Computed values

We ran r2SCAN meta-GGA on cleavage fracture along a (111) sheet of H_i defects in Ge (Fd-3m) (H areal density 14.31 nm⁻², i.e. 2 per 2D primitive cell, uncharged cell, interlayer spacing 2.46 Å at the cut) (remark: the guests by themselves already part the crystal) and found that its decohesion stress at 2.2 Å opening without atomic relaxation is 0.25 GPa.

We ran r2SCAN meta-GGA on cleavage through a sheet of Mn on Cu sites in the (111) plane of Cu (Fm-3m) (4.52 Mn per nm² or 1 per 4 primitive cells of the plane, neutral cell, cut between atomic planes 2.06 Å apart) and found that its decohesion stress at 0.25 Å opening without atomic relaxation is 17.9 GPa, its decohesion stress at 0.45 Å opening without atomic relaxation is 21.4 GPa, its decohesion stress at 0.49 Å opening without atomic relaxation is 21.6 GPa, its decohesion stress at 0.65 Å opening without atomic relaxation is 20.6 GPa, its decohesion stress at 0.9 Å opening without atomic relaxation is 17.3 GPa and its decohesion stress at 1.4 Å opening without atomic relaxation is 10.4 GPa.

When cleavage through a sheet of Zn on Co sites in the (0001) plane of Co (P63/mmc) (4.78 Zn per nm² or 1 per 4 primitive cells of the plane, neutral cell, cut between atomic planes 1.98 Å apart) is calculated with DFT (PBEsol), the decohesion stress at 2.2 Å opening without atomic relaxation is 5.66 GPa.

When brittle cleavage parallel to the (100) crystallographic plane of Al (Fm-3m) (interlayer spacing 1.99 Å at the cleavage plane) is calculated with r2SCAN meta-GGA, the decohesion stress at 1.4 Å opening without atomic relaxation is 6.91 GPa, the decohesion stress at 1.9 Å opening without atomic relaxation is 3.64 GPa, the decohesion stress at 2.6 Å opening without atomic relaxation is 1.69 GPa and the decohesion stress at 3.6 Å opening without atomic relaxation is 0.52 GPa.

When cleavage fracture along a (10-10) sheet of H_i defects in aluminum nitride (AlN) (P63mc) (WZ phase, H coverage of the plane 12.95 nm⁻² = 2 per 1×1 surface cell, cell charge q = 0, interlayer distance at the cut 1.79 Å, both surfaces Al–N terminated) is calculated with r2SCAN meta-GGA (remark: the guests' form in the crystal is probably only metastable), the decohesion stress at 0.25 Å opening without atomic relaxation is 29.8 GPa, the decohesion stress at 0.45 Å opening without atomic relaxation is 34.6 GPa, the decohesion stress at 0.65 Å opening without atomic relaxation is 32.7 GPa, the decohesion stress at 0.9 Å opening without atomic relaxation is 26.7 GPa, the decohesion stress at 1.4 Å opening without atomic relaxation is 14.4 GPa and the decohesion stress at 2.2 Å opening without atomic relaxation is 4.60 GPa.

We ran r2SCAN meta-GGA on brittle cleavage parallel to the (311) crystallographic plane of titanium carbide (TiC) (Fm-3m) (complementary C- and Ti-terminated surfaces, initial interplanar distance 0.65 Å at the cleavage plane) (remark: r2SCAN probably overstates the clean faces' magnetism) and found that its decohesion stress at 1.4 Å opening without atomic relaxation is 34.1 GPa, its decohesion stress at 1.9 Å opening without atomic relaxation is 19.3 GPa, its decohesion stress at 2.6 Å opening without atomic relaxation is 8.48 GPa and its decohesion stress at 3.6 Å opening without atomic relaxation is 2.30 GPa.

When decohesion at a (110) layer of germanium atoms substituting for iron in Fe (Im-3m) (Γ_Ge = 4.55 nm⁻² (1 per 4 primitive 2D cells), cell charge q = 0, cleaved between atomic planes spaced by 1.97 Å) is calculated with DFT (PBEsol), the decohesion stress at 2.2 Å opening without atomic relaxation is 6.03 GPa.

When brittle cleavage parallel to the (111) crystallographic plane of Ag (Fm-3m) (interlayer spacing 2.37 Å at the cleavage plane) is calculated with r2SCAN meta-GGA, the decohesion stress at 0.15 Å opening without atomic relaxation is 7.21 GPa, the decohesion stress at 0.3 Å opening without atomic relaxation is 10.7 GPa, the decohesion stress at 0.45 Å opening without atomic relaxation is 11.9 GPa, the decohesion stress at 0.51 Å opening without atomic relaxation is 12.0 GPa, the decohesion stress at 0.6 Å opening without atomic relaxation is 11.8 GPa and the decohesion stress at 0.8 Å opening without atomic relaxation is 10.8 GPa.

When brittle cleavage parallel to the (310) crystallographic plane of Ir (Fm-3m) (interlayer spacing 0.61 Å at the cleavage plane) is calculated with r2SCAN meta-GGA, the decohesion stress at 1.05 Å opening without atomic relaxation is 33.8 GPa, the decohesion stress at 1.4 Å opening without atomic relaxation is 26.3 GPa, the decohesion stress at 1.9 Å opening without atomic relaxation is 16.3 GPa, the decohesion stress at 2.6 Å opening without atomic relaxation is 7.01 GPa and the decohesion stress at 3.6 Å opening without atomic relaxation is 1.75 GPa.

When cleavage fracture along a (110) sheet of H_i defects in Mo (Im-3m) (Γ_H = 3.56 nm⁻² (1 per 4 primitive 2D cells), cell charge q = 0, cleaved between atomic planes spaced by 2.23 Å) is calculated with r2SCAN meta-GGA, the decohesion stress at 2.2 Å opening without atomic relaxation is 7.99 GPa.